| Crystal | System | Theory | Remark | Smallest-magnitude principal value of the ¹⁹⁵Pt hyperfine tensor [MHz] | Intermediate-magnitude principal value of the ¹⁹⁵Pt hyperfine tensor [MHz] | Principal component of A(¹⁹⁵Pt) with the largest absolute value [MHz] | ¹⁹⁵Pt isotropic hyperfine coupling, core-polarization part [MHz] |
|---|---|---|---|---|---|---|---|
| 2H-aluminum nitride | point defect Pt_Al, charge -2, spin 1/2, about C1 symmetry, nucleus: Pt with 3 N at 2.06 to 2.18 Å, part of the defect and with the most spin | HSE06 | transition-metal guests' couplings missed their lab check; much of the isotropic part may be the PAW potential's error; the orbital term is left out, and may be large | -411 | -762 | -1426 | -1089 |
| 4H-silicon carbide | point defect Ptᵢ, 4H polytype, charge +1, spin 1/2, about C1 symmetry, nucleus: Pt with 3 C at 1.93 to 2.18 Å and 4 Si at 2.14 to 2.53 Å, part of the defect, 1.93 Å from the atom with the most spin | HSE06 | transition-metal guests' couplings missed their lab check; much of the isotropic part may be the PAW potential's error; the orbital term is left out, and may be large | -258 | -386 | -593 | -321 |